Calculated properties

Formula & Space group & Functional & Remark & Energy of mixing from AlGaN2 and AlInN2 in the Cm structure [meV/atom] \\
\hline
Al3InGa2N6 & #1 & PW91 & doubtful: it includes the strain energy of another functional's geometry & 11.63 \\